{"compound": "ordered Sn0.125Ge0.125Si0.75", "space_group": "No. 156", "system": "neutral V_Si (site 5 of 6), 32-atom simulation cell", "method": "DFT (PBEsol)", "density of states N(E) averaged over approximately E_F ± 0.4 eV [states/eV per atom]": 0.230}
{"compound": "La5Si3O", "space_group": "No. 69", "system": "neutral V_La (17-fold site), 36-atom simulation cell", "method": "HISS", "density of states N(E) averaged over approximately E_F ± 0.4 eV [states/eV per atom]": 0.473}
{"compound": "Si6C5Ge", "space_group": "No. 6", "system": "neutral V_C (site 3 of 5), 24-atom simulation cell", "method": "DFT-LDA", "density of states N(E) averaged over approximately E_F ± 0.4 eV [states/eV per atom]": 0.124}
{"compound": "Ba2Pd6AuB", "space_group": "R-3m", "method": "DFT (PBEsol)", "density of states N(E) averaged over approximately E_F ± 0.4 eV [states/eV per atom]": 0.268}
{"compound": "ScRh6As4", "space_group": "No. 187", "system": "neutral V_As (6-fold site), 33-atom simulation cell", "method": "r2SCAN meta-GGA", "remark": "doubtful: the average over energy may be far from the value at the Fermi level itself, and can even change the other way", "density of states N(E) averaged over approximately E_F ± 0.4 eV [states/eV per atom]": 0.479}
{"compound": "NbIr3", "space_group": "Pm-3m", "method": "DFT-LDA", "density of states N(E) averaged over approximately E_F ± 0.4 eV [states/eV per atom]": 0.456}
{"compound": "Sc4BiSbS2", "space_group": "No. 15", "method": "HSE06 hybrid DFT", "density of states N(E) averaged over approximately E_F ± 0.4 eV [states/eV per atom]": 0.384, "mixing enthalpy with respect to Pmmn Sc2SbS and Pmmn Sc2BiS [meV/atom]": 1.427}
{"compound": "Ni3Ti-type TiPt3", "system": "Si_Pt (site 2 of 2), 1 out of 24", "method": "r2SCAN meta-GGA", "density of states N(E) averaged over approximately E_F ± 0.4 eV [states/eV per atom]": 0.575}
{"compound": "ordered Zr3In0.5Al0.5", "space_group": "No. 200", "system": "Mo_Zr, 1 out of 24", "method": "HSE06 hybrid DFT", "density of states N(E) averaged over approximately E_F ± 0.4 eV [states/eV per atom]": 0.866}
{"compound": "Zr2GaSb3", "space_group": "No. 115", "method": "DFT-LDA", "density of states N(E) averaged over approximately E_F ± 0.4 eV [states/eV per atom]": 0.388}
{"compound": "Y3NiIn3Si2", "space_group": "P31m", "system": "neutral Si interstitial, 27-atom cell", "method": "r2SCAN meta-GGA", "density of states N(E) averaged over approximately E_F ± 0.4 eV [states/eV per atom]": 0.440}
{"compound": "Hf4Ir3Zn", "space_group": "No. 139", "system": "neutral Hf_Zn, 32-atom simulation cell", "method": "MGGAC", "density of states N(E) averaged over approximately E_F ± 0.4 eV [states/eV per atom]": 0.626}